Simulation summary

Ti3MoAl8 (Amm2), +1.5% uniaxial strain along [100], other dimensions held by r²SCAN => near-Fermi-level density of states (DOS, window half-width ≈ 0.4 eV) 0.503 states/eV per atom, total energy per atom referenced to zero strain 2.132 meV atom⁻¹, stress along the uniaxial loading direction (positive for tension) 3.135 GPa
Ni8GeSi7 (Pm) by r²SCAN => near-Fermi-level density of states (DOS, window half-width ≈ 0.4 eV) 0.263 states/eV per atom
Ti₂VSnSe₈ (No. 164) by r²SCAN => near-Fermi-level density of states (DOS, window half-width ≈ 0.4 eV) 0.341 states/eV per atom, near-EF spin polarization 41.12 %, largest single-site spin moment (m_max) 1.408 μ_B
Ti2NbN3 (C2/m), +2.4% shear strain between [010] and [100] by r²SCAN => near-Fermi-level density of states (DOS, window half-width ≈ 0.4 eV) 0.408 states/eV per atom
NbWMo₂Se₈ (No. 25), +0.8% biaxial strain in the (010) plane by optB88-vdW (remark: doubtful) => near-Fermi-level density of states (DOS, window half-width ≈ 0.4 eV) 0.259 states/eV per atom
C14 TiCr2 (P63/mmc) by GGA-PBE => near-Fermi-level density of states (DOS, window half-width ≈ 0.4 eV) 0.780 states/eV per atom
Cu₇Al₂Ga₂ (No. 187), +3% uniaxial strain along [1-100] by PBE+D3(BJ) => near-Fermi-level density of states (DOS, window half-width ≈ 0.4 eV) 0.230 states/eV per atom
ZrTaNbN₃ (No. 38), -0.75% uniaxial strain along [100] by GGA-PBEsol => near-Fermi-level density of states (DOS, window half-width ≈ 0.4 eV) 0.322 states/eV per atom, total energy per atom referenced to zero strain 1.139 meV atom⁻¹, stress along the uniaxial loading direction (positive for tension) -4.031 GPa
Zr4TaNbMo2N8 (Fmm2) by GGA-PBE => near-Fermi-level density of states (DOS, window half-width ≈ 0.4 eV) 0.335 states/eV per atom
Co₂PAs₂Cl (No. 4), +2.4% shear strain between [001] and [010] by GGA-PBE (remark: doubtful: the average over energy may be far from the value at the Fermi level itself, and can even change the other way) => near-Fermi-level density of states (DOS, window half-width ≈ 0.4 eV) 0.341 states/eV per atom
Au2CuIn (P3m1) by PW91 => near-Fermi-level density of states (DOS, window half-width ≈ 0.4 eV) 0.307 states/eV per atom
NbMo₃ (No. 2) by GGA-PBE => near-Fermi-level density of states (DOS, window half-width ≈ 0.4 eV) 0.529 states/eV per atom
Cr₃O (No. 163) by GGA-PBEsol => near-Fermi-level density of states (DOS, window half-width ≈ 0.4 eV) 1.119 states/eV per atom
Ru₃NiSi₈ (No. 65) by GGA-PBEsol (remark: doubtful) => near-Fermi-level density of states (DOS, window half-width ≈ 0.4 eV) 0.464 states/eV per atom
orthorhombic palladium disulfide (No. 61) by rev-vdW-DF2 (remark: doubtful) => near-Fermi-level density of states (DOS, window half-width ≈ 0.4 eV) 0.164 states/eV per atom
simple cubic Ge (Pm-3m) by PBE+SOC => near-Fermi-level density of states (DOS, window half-width ≈ 0.4 eV) 0.482 states/eV per atom